Within r2SCAN, IrIn5 [No. 140] is found to have a lattice parameter along the a axis of 7.170 Å, a c-axis lattice parameter of 10.62 Å, a theoretical density of 9.323 g/cc, an average distance from each atom to its closest neighbor of 2.846 Å and a separation of the closest pair of atoms of 2.655 Å.
Within r2SCAN, Ti3TaRu3Co [No. 99] is found to have a lattice parameter along the a axis of 3.069 Å and a c-axis lattice parameter of 12.30 Å.